Computed values

With rev-vdW-DF2, we obtain for the reaction MoH* + H* → Mo* + H2* on Mo/Si-terminated tetragonal MoSi2(110) a Mo-H distance in the transition state (breaking bond) of 2.15 Å, a H-H distance in the transition state (forming bond) of 1.26 Å, a magnitude of the transition state's imaginary frequency (rigid slab) of 752 cm-1, a net Bader charge on the adsorbate in the transition state of -0.43 e and a zero-point correction to the forward barrier of -0.02 eV.
With rev-vdW-DF2, we obtain for the reaction MoH2(EtCp)2* + H* → MoH(EtCp)2* + H2* on Mo(110) precovered with 9.1 H per nm² (periodic surface cell of 1.75 square nanometres) (remark: the barrier may be too high, as the path starts above the reactants' lowest state) a Mo-H distance in the transition state (breaking bond) of 2.69 Å, a H-H distance in the transition state (forming bond) of 1.05 Å, a magnitude of the transition state's imaginary frequency (rigid slab) of 618 cm-1, a net Bader charge on the adsorbate in the transition state of -0.93 e and a zero-point correction to the forward barrier of -0.04 eV.